DFT results

* CsTlRuBr6 (space group P312): r2SCAN + SOC hole-band spin splitting 90 meV, coefficient α of the SOC-induced valence-band spin splitting 0.33 eV Å, SOC-induced conduction-band spin splitting 31 meV, CB spin-splitting coefficient α 0.19 eV Å
* silver titanium phosphate (space group R-3c): r2SCAN + SOC hole-band spin splitting 0.00 meV, coefficient α of the SOC-induced valence-band spin splitting 0.00 eV Å, SOC-induced conduction-band spin splitting 0.00 meV, CB spin-splitting coefficient α 0.00 eV Å
* CsLiCdP2O7 (space group Pmc21): r2SCAN + SOC hole-band spin splitting 0.00 meV, SOC-induced conduction-band spin splitting 0.00 meV
* AgSbCl4 (space group C2/c): r2SCAN + SOC hole-band spin splitting 0.00 meV, coefficient α of the SOC-induced valence-band spin splitting 0.00 eV Å, SOC-induced conduction-band spin splitting 0.00 meV, CB spin-splitting coefficient α 0.00 eV Å
* AgSbOSe (space group P4/nmm): r2SCAN + SOC hole-band spin splitting 0.00 meV, coefficient α of the SOC-induced valence-band spin splitting 0.00 eV Å, SOC-induced conduction-band spin splitting 0.00 meV, CB spin-splitting coefficient α 0.00 eV Å
* C6H6Li2O6 (space group C2/m): r2SCAN + SOC hole-band spin splitting 0.00 meV, coefficient α of the SOC-induced valence-band spin splitting 0.00 eV Å, SOC-induced conduction-band spin splitting 0.00 meV, CB spin-splitting coefficient α 0.00 eV Å
* LiNbIrIn (space group F-43m): r2SCAN + SOC hole-band spin splitting 84 meV, SOC-induced conduction-band spin splitting 0.00 meV, CB spin-splitting coefficient α 0.06 eV Å
* C15H12N2O4 (space group P-1): r2SCAN + SOC hole-band spin splitting 0.00 meV, coefficient α of the SOC-induced valence-band spin splitting 0.00 eV Å, SOC-induced conduction-band spin splitting 0.00 meV, CB spin-splitting coefficient α 0.00 eV Å
* PtICl3 (space group C2/m): r2SCAN + SOC hole-band spin splitting 0.00 meV, coefficient α of the SOC-induced valence-band spin splitting 0.00 eV Å, SOC-induced conduction-band spin splitting 0.00 meV, CB spin-splitting coefficient α 0.00 eV Å
* Cs3InO3 (space group C2/m): r2SCAN + SOC hole-band spin splitting 0.00 meV, coefficient α of the SOC-induced valence-band spin splitting 0.00 eV Å, SOC-induced conduction-band spin splitting 0.00 meV, CB spin-splitting coefficient α 0.00 eV Å
* InNbO4 (space group P2/c): r2SCAN + SOC hole-band spin splitting 0.00 meV, coefficient α of the SOC-induced valence-band spin splitting 0.00 eV Å, SOC-induced conduction-band spin splitting 0.00 meV, CB spin-splitting coefficient α 0.00 eV Å
* Ag2PbHgBr6 (space group R3): r2SCAN + SOC hole-band spin splitting 10 meV, coefficient α of the SOC-induced valence-band spin splitting 0.07 eV Å, SOC-induced conduction-band spin splitting 10 meV, CB spin-splitting coefficient α 0.18 eV Å
* KAg3F4 (space group Pm-3n): r2SCAN + SOC hole-band spin splitting 0.00 meV, coefficient α of the SOC-induced valence-band spin splitting 0.00 eV Å, SOC-induced conduction-band spin splitting 0.00 meV, CB spin-splitting coefficient α 0.00 eV Å
* Sr6N3Cl2F (space group P-3m1): r2SCAN + SOC hole-band spin splitting 0.00 meV, coefficient α of the SOC-induced valence-band spin splitting 0.00 eV Å, SOC-induced conduction-band spin splitting 0.00 meV, CB spin-splitting coefficient α 0.00 eV Å
* Na6HfO5 (space group I4mm): r2SCAN + SOC hole-band spin splitting 0.00 meV, SOC-induced conduction-band spin splitting 0.00 meV
* CaSi2O5 (space group P-1): r2SCAN + SOC hole-band spin splitting 0.00 meV, coefficient α of the SOC-induced valence-band spin splitting 0.00 eV Å, SOC-induced conduction-band spin splitting 0.00 meV, CB spin-splitting coefficient α 0.00 eV Å
* Ca2SiS8O28 (space group P21/c): r2SCAN + SOC hole-band spin splitting 0.00 meV, coefficient α of the SOC-induced valence-band spin splitting 0.00 eV Å, SOC-induced conduction-band spin splitting 0.00 meV, CB spin-splitting coefficient α 0.00 eV Å
* RbMgScSe3 (space group P21/m): r2SCAN + SOC hole-band spin splitting 0.00 meV, coefficient α of the SOC-induced valence-band spin splitting 0.00 eV Å, SOC-induced conduction-band spin splitting 0.00 meV, CB spin-splitting coefficient α 0.00 eV Å
* potassium palladium(II) chloride (space group P4/mmm): r2SCAN + SOC hole-band spin splitting 0.00 meV, coefficient α of the SOC-induced valence-band spin splitting 0.00 eV Å, SOC-induced conduction-band spin splitting 0.00 meV, CB spin-splitting coefficient α 0.00 eV Å
* C13H18N2O4 (space group Cc): r2SCAN + SOC hole-band spin splitting 0.00 meV, SOC-induced conduction-band spin splitting 0.00 meV
* Li5SbO4 (space group P21/m): r2SCAN + SOC hole-band spin splitting 0.00 meV, coefficient α of the SOC-induced valence-band spin splitting 0.00 eV Å, SOC-induced conduction-band spin splitting 0.00 meV, CB spin-splitting coefficient α 0.00 eV Å
* Y5As2O10Cl (space group C2/m): r2SCAN + SOC hole-band spin splitting 0.00 meV, coefficient α of the SOC-induced valence-band spin splitting 0.00 eV Å, SOC-induced conduction-band spin splitting 0.00 meV, CB spin-splitting coefficient α 0.00 eV Å
* C10H14N2O4S (space group P-1): r2SCAN + SOC hole-band spin splitting 0.00 meV, coefficient α of the SOC-induced valence-band spin splitting 0.00 eV Å, SOC-induced conduction-band spin splitting 0.00 meV, CB spin-splitting coefficient α 0.00 eV Å
* Cs2CeW3O12 (space group R-3m): r2SCAN + SOC hole-band spin splitting 0.00 meV, coefficient α of the SOC-induced valence-band spin splitting 0.00 eV Å, SOC-induced conduction-band spin splitting 0.00 meV, CB spin-splitting coefficient α 0.00 eV Å